formula & system & theory & remark & q (E$_{VBM}$ ≤ E$_F$ ≤ E$_{CBM}$, In$_{0.5}$Ga$_{0.5}$As) [e] \\
\hline
interstitial H near the interface of Al2O3 on As-terminated In0.5Ga0.5As(001) & 9.2 Å into the In0.5Ga0.5As from interface 1, the upper As-terminated (001) face of In0.5Ga0.5As against Al2O3, bonded to 1 As + 1 In at charge +1, bonded to 1 Ga at charge -1 & HISS & one site in one model; shallow levels aren't counted & 1 \\